Computed values

PW91 gives N incorporated on the O sublattice (site 2 of 4) in ordered Hf₀.₅Zr₀.₅O₂ in P2₁, no. 4 (6.25% N substitution) a total magnetization of the cell of 1 Bohr magnetons and a largest on-site spin moment of 0.657 Bohr magnetons.
PBE predicts that a neutral Ge-on-Zn antisite in ZnGeN2 in R3m (28-atom cell) (remark: doubtful) has a total magnetization of the cell of 0.141 Bohr magnetons and a largest on-site spin moment of 0.008 Bohr magnetons.
PBE+U predicts that Pb incorporated on the Bi sublattice (site 2 of 2) in Bi₂FeAlO₆ in R3, no. 146 (1/6 substitution) has a total magnetization of the cell of 14 Bohr magnetons and a largest on-site spin moment of 3.874 Bohr magnetons.
LDA gives a neutral Y vacancy defect in YSc₂InN₄ in I4̄m2, no. 119 (32-site supercell) (remark: doubtful: the moment doesn't fit the electron count, so bands are partly filled on this k-mesh) a total magnetization of the cell of 0.610 Bohr magnetons and a largest on-site spin moment of 0.074 Bohr magnetons.
PBE predicts that C incorporated on the N sublattice in willemite-II Si₃N₄ (1/16 substitution) has a total magnetization of the cell of 1 Bohr magnetons.
PBE gives Si substituting for P in Li3PS4 in Fmm2 (under -0.75% of biaxial strain in the (110) plane (on the ordered crystal's own axes), 1 in 4) (remark: doubtful: the moment doesn't fit the electron count, so bands are partly filled on this k-mesh) a total magnetization of the cell of 0.750 Bohr magnetons and a largest on-site spin moment of 0.067 Bohr magnetons.
PBE+U gives Co incorporated on the Al sublattice (6-fold site) in InGaAl₂O₆ in Cm, no. 8 (1/6 substitution) a total magnetization of the cell of 4 Bohr magnetons and a largest on-site spin moment of 3.056 Bohr magnetons.
r2SCAN predicts that a neutral Sn vacancy defect (site 3 of 3) in ordered Sn₀.₂₅Si₀.₂₅Ge₀.₅ in P3m1, no. 156 (36-site supercell) (remark: doubtful) has a total magnetization of the cell of 0.462 Bohr magnetons and a largest on-site spin moment of 0.054 Bohr magnetons.